Calculated properties

At the HSE06 hybrid DFT level, B on Si's site next to Cl on C's site in 4H-SiC (P63mc) (4H polytype, charge -1, spin 1/2, on the hexagonal site of C and the quasi-cubic site of Si, about C1 symmetry, nucleus: Si with 4 C at 1.88 to 1.90 Å, 2.67 Å from the atom with the most spin) (remark: the isotropic part lacks core polarization) shows a ²⁹Si Fermi contact term of -10.1 MHz and an axial component b of the ²⁹Si hyperfine tensor (A∥ = a + 2b) of -1.63 MHz.

According to r2SCAN on HSE06 geometries, Ni on the Si site (NiSi) in zinc-blende Si₀.₅Ge₀.₅ (an ordered alloy, charge -1, spin 1/2, about Cs symmetry, nucleus: Si with 4 Ge at 2.40 to 2.43 Å, 3.96 Å from the atom with the most spin, mean of 2 alike) (remark: not the lowest state that a search found; not HSE06's ground state; the isotropic part lacks core polarization) has a ²⁹Si Fermi contact term of 8.18 MHz and an axial component b of the ²⁹Si hyperfine tensor (A∥ = a + 2b) of 1.04 MHz.

At the PBEsol on HSE06 geometries level, Se at a substitutional site paired with Sn at a substitutional site (SeSi–SnSi) in Si (charge +1, spin 1/2, about C3v symmetry, nucleus: Si with 4 Si at 2.35 to 2.36 Å, 3.7 Å from the atom with the most spin, mean of 6 alike) (remark: probably depends on the cell's size; the isotropic part lacks core polarization) shows a ²⁹Si Fermi contact term of -11.3 MHz and an axial component b of the ²⁹Si hyperfine tensor (A∥ = a + 2b) of -0.64 MHz.

According to r2SCAN on HSE06 geometries, Si on N's site next to Ti on Si's site in beta-Si3N4 (P63/m) (charge +2, spin 3/2, on the N site with 3 Si at a mean 1.74 Å, about Cs symmetry, nucleus: Si with 4 N at 1.72 to 1.79 Å, 3.5 Å from the atom with the most spin, mean of 2 alike) (remark: the ground state is unsure; the isotropic part lacks core polarization) has a ²⁹Si Fermi contact term of -5.90 MHz and an axial component b of the ²⁹Si hyperfine tensor (A∥ = a + 2b) of -0.49 MHz.

According to HSE06 hybrid DFT, Bi on Si's site in alpha-quartz SiO2 (P3221) (charge 0, spin 1/2, about C1 symmetry, nucleus: Si with 4 O at 1.60 to 1.62 Å, 4.27 Å from the atom with the most spin) (remark: the isotropic part lacks core polarization) has a ²⁹Si Fermi contact term of -12.2 MHz and an axial component b of the ²⁹Si hyperfine tensor (A∥ = a + 2b) of -1.37 MHz.

According to DD-PBE0 on HSE06 geometries, Cr on Si's site in Si2N2O (Cmc21) (charge -2, spin 2, about C1 symmetry, nucleus: Si with 1 O at 1.63 Å and 3 N at 1.64 to 1.74 Å, 3.04 Å from the atom with the most spin) (remark: the isotropic part lacks core polarization) has a ²⁹Si Fermi contact term of -7.85 MHz and an axial component b of the ²⁹Si hyperfine tensor (A∥ = a + 2b) of -0.61 MHz.